First-principles data

optB88-vdW//rev-vdW-DF2 predicts that Al(CH3)3I adsorbed on Al/Cu-terminated η2-CuAl(001) (axes b < c < a) (remark: the same calculation in rev-vdW-DF2 missed its lab check) has an E_form using solid Al and CH4, HI and H2 gases as references of -1.06 eV.

rev-vdW-DF2 gives atomic Ta coadsorbed with a pre-existing Cl adlayer (5.2 atoms nm⁻²) on Si-terminated TaSi2(10-12) (1.53 nm² cell) (remark: this method missed its lab check on clean surfaces; the surface itself rearranges) a formation energy, Ta(s) reference of 1.49 eV and an E_ads − E_ads(clean surface), positive if weaker of 0.57 eV.

rev-vdW-DF2 predicts that Al(CH3CH(CH2)CH3)3I adsorbed on Al/Cu-terminated θ-CuAl2(101) (remark: this method missed its lab check) has an E_form using solid Al and CH4, HI and H2 gases as references of 5.20 eV.

rev-vdW-DF2 gives adsorbed CHC(O)CHC(O)O on Rh(100) (remark: this method missed its lab check) a formation energy relative to CH4(g), H2O(g) and H2(g) of 4.65 eV.

rev-vdW-DF2 gives SiH2CH3 adsorbed on the CO-precovered (3.4 nm⁻²), Co/Si-terminated CoSi(100) surface (1.17 nm² cell) (remark: this method missed its lab check on clean surfaces) a formation energy relative to CH4(g), SiH4(g) and H2(g) of -1.14 eV and an E_ads − E_ads(clean surface), positive if weaker of -0.12 eV.

HISS gives As on Si's site near the interface of SiO2 on Si(001) (model 3) (1.6 Å into the amorphous SiO2 from interface 2, at a site bonded to 4 O, Fermi level at the VBM of Si, against grey As and Si) (remark: one site in one model; not checked against measurements) a formation energy, charge state 0 of 6.06 eV and a formation energy, charge state -1 of 7.33 eV.

RPBE//rev-vdW-DF2 predicts that Al-terminated Ni2Al3(10-11) with an adsorbed P atom (remark: the same calculation in rev-vdW-DF2 missed its lab check) has an E_f (vs. PH3(g), H2(g)) of -1.81 eV.

DFT-r2SCAN predicts that interstitial C near the interface of Al2O3 on 4H-SiC(0001) (2.8 Å into the amorphous Al2O3 from interface 1, the Si face, (0001), of 4H-SiC against Al2O3, bonded to 1 Al + 2 O at charge +2, bonded to 2 Al + 1 H + 1 O at charge -2, Fermi level at the VBM of 4H-SiC, against graphite) (remark: one site in one model; its rebonding leaves an atom further out short of a bond; the defect moves or rebonds away from this site; not checked against measurements) has a formation energy, charge state 0 of 4.08 eV, a formation energy, charge state -1 of 5.42 eV and a formation energy, charge state -2 of 7.86 eV.

r²SCAN+rVV10//rev-vdW-DF2 predicts that atomic N on Si-terminated CoSi2(111) with 9.9 N per nm² preadsorbed (1.12 nm² cell) (remark: the same calculation in rev-vdW-DF2 missed its lab check on clean surfaces; the surface itself rearranges; the layer rearranges into a higher form than its reference, and a lower one may exist; may include a further rebuilding of the surface) has an E_f (vs. NH3(g), H2(g)) of -0.07 eV and an E_ads − E_ads(clean surface), positive if weaker of -1.33 eV.

DFT-HSE06 predicts that F on O's site in amorphous In-Zn oxide (In:Zn = 1:5) (mean over sites, Fermi level at the conduction band minimum, against ½F2 and ½O2) (remark: a learned potential made the glass; not checked against measurements) has a formation energy of the defect in the +1 charge state of -1.28 eV.

r²SCAN+rVV10//rev-vdW-DF2 predicts that the SiH3SiH2 adsorbate on a tetragonal WSi2(112) slab with Si termination and a pre-existing Si adlayer of 14.5 atoms/nm² (1.24 nm² cell) (remark: the same calculation in rev-vdW-DF2 missed its lab check on clean surfaces; an adsorbed state may be short-lived; the search may have missed a lower arrangement of the layer) has an E_f (vs. SiH4(g), H2(g)) of -1.10 eV and an E_ads − E_ads(clean surface), positive if weaker of -0.09 eV.

DFT-HSE06 gives Pt on Si's site near the interface of pseudomorphic Si0.75Ge0.25 on Si(001) (1.9 Å into the Si from interface 1, at a site bonded to 4 Si, Fermi level at the VBM of Si0.75Ge0.25, against fcc Pt and Si) (remark: one site in one model; a hybrid's energy for a metal is a doubtful reference; not checked against measurements) a formation energy, charge state +2 of 0.54 eV, a formation energy, charge state +1 of 0.36 eV, a formation energy, charge state 0 of 0.38 eV, a formation energy, charge state -1 of 1.01 eV and a formation energy, charge state -2 of 1.99 eV.

optB88-vdW//rev-vdW-DF2 gives AlCl4* on Al/Ru-terminated RuAl(110) (remark: the same calculation in rev-vdW-DF2 missed its lab check; some starts fell apart, so it may be short-lived) a formation energy relative to Al(s), HCl(g) and H2(g) of -6.54 eV.

optB88-vdW//rev-vdW-DF2 gives CH2/NiSi2(111) (Si-terminated, Si precoverage 15.6 nm⁻²) (1.15 nm² cell) (remark: the same calculation in rev-vdW-DF2 missed its lab check on clean surfaces; the surface itself rearranges; an adsorbed state may be short-lived) an E_f (vs. CH4(g), H2(g)) of 0.88 eV and an E_ads − E_ads(clean surface), positive if weaker of -0.17 eV.

DFT-HSE06 gives interstitial O near the interface of amorphous La2O3 on amorphous SiO2 (4.4 Å into the amorphous La2O3 from interface 1, bonded to 2 La + 1 Si at charge +2, bonded to 2 La + 1 Si at charge -2, Fermi level at the VBM of amorphous La2O3, against O2 molecules) (remark: one site in one model; includes a wider rearrangement of the stack; the defect moves or rebonds away from this site; not converged with the cell's size; its depth differs with its charge; not checked against measurements) a formation energy, charge state +1 of -0.96 eV.

HISS gives interstitial H near the interface of amorphous Al2O3 on amorphous SiO2 (2.6 Å into the amorphous Al2O3 from interface 1, bonded to 1 O at charge +1, bonded to 2 Al at charge -1, Fermi level at the VBM of amorphous Al2O3, against H2 molecules) (remark: one site in one model; its depth differs with its charge; not checked against measurements) a formation energy, charge state -1 of 4.84 eV.

DFT-HSE06 predicts that C on Si's site near the interface of nitrided SiO2 on the polar faces of 4H-SiC (1.9 Å into the amorphous SiO2 from interface 2, the C face, (000-1), of 4H-SiC against nitrided SiO2, at a site bonded to 4 O, Fermi level at the VBM of 4H-SiC, against graphite and Si) (remark: one site in one model; includes a wider rearrangement of the stack; its rebonding leaves an atom further out short of a bond; involves a charge that breaks a bond of the interface's own; not converged with the cell's size; not checked against measurements) has a formation energy, charge state -1 of 8.18 eV and a formation energy, charge state -2 of 10.40 eV.

HSE06 (relaxed in HSE06) predicts that interstitial O in amorphous Ga-Zn oxide (Ga:Zn = 2:1) (at a site where it rests at charge 0 as a peroxide ion, with O bonded to Ga at 1.89 Å, Ga at 2.00 Å, Zn at 2.45 Å, and O bonded to Zn at 1.97 Å, Ga at 2.07 Å, Fermi level at the conduction band minimum, against ½O2) (remark: a learned potential made the glass; not checked against measurements, and a related check on crystals missed; one site in one model) has a formation energy of the defect in the -1 charge state of 0.01 eV.

optB88-vdW//rev-vdW-DF2 predicts that CH3C(CH3)CH3 adspecies on the Al termination of NiAl(100) (remark: the same calculation in rev-vdW-DF2 missed its lab check) has an E_f (vs. CH4(g), H2(g)) of 1.53 eV.

DFT-r2SCAN predicts that interstitial hydrogen in amorphous indium hafnium zinc oxide (In:Hf:Zn = 3:1:2) (mean over sites, Fermi level at the conduction band minimum, against ½H2) (remark: a learned potential made the glass; not checked against measurements; some of its traps are shallow in r2SCAN, and may ionise in a larger cell) has a formation energy of the defect in the -1 charge state of 0.59 eV.

DFT-HSE06 gives near-interface V_Ge in a SiO2/Si0.5Ge0.5(001) stack (Si0.5Ge0.5 strained to the Si lattice) (2.0 Å into the Si0.5Ge0.5 from interface 2, at a site bonded to 1 Ge + 3 Si, Fermi level at the VBM of Si0.5Ge0.5, against Ge) (remark: one site in one model; the defect moves or rebonds away from this site; not converged with the cell's size; not checked against measurements) a formation energy, charge state +2 of 3.78 eV and a formation energy, charge state +1 of 3.18 eV.

HISS predicts that interstitial N near the interface of amorphous HfO2 on amorphous InGaZn4O7 (0.6 Å into the amorphous HfO2 from interface 2, bonded to 3 O at charge +5, bonded to 1 Hf + 1 In + 1 O + 1 Zn at charge -1, Fermi level at the VBM of amorphous InGaZn4O7, against N2 molecules) (remark: one site in one model; includes a wider rearrangement of the stack; not converged with the cell's size; its depth differs with its charge; not checked against measurements) has a formation energy, charge state +5 of -8.05 eV, a formation energy, charge state +4 of -6.62 eV and a formation energy, charge state +3 of -4.68 eV.

RPBE//rev-vdW-DF2 predicts that adsorbed atomic Ti on Al-terminated Al3Ti(110) precovered with Al(CH3) at 5.7 × 10¹⁴ cm⁻² (1.4 nm² cell) (remark: the same calculation in rev-vdW-DF2 missed its lab check on clean surfaces; the layer rearranges into a lower form than its reference; the search may have missed a lower arrangement of the layer) has a formation energy, Ti(s) reference of -0.13 eV and an E_ads − E_ads(clean surface), positive if weaker of -0.81 eV.

DFT-HSE06 predicts that N substituting for O near the a-Al2O3/a-InGa3Zn2O8 interface (5.2 Å into the amorphous Al2O3 from interface 1, at a site bonded to 4 Al, Fermi level at the VBM of amorphous InGa3Zn2O8, against N2 molecules and O2 molecules) (remark: one site in one model; not checked against measurements) has a formation energy, charge state 0 of 5.25 eV and a formation energy, charge state -1 of 7.49 eV.